At the DD-RSH-CAM level, an interstitial Zn atom in ordered Ga0.75Al0.25P (space group #215) (chemically ordered alloy) (remark: the guest may have taken a host atom's site) shows a nearest-neighbour Zn–P distance, charge state 0 of 2.26 angstrom.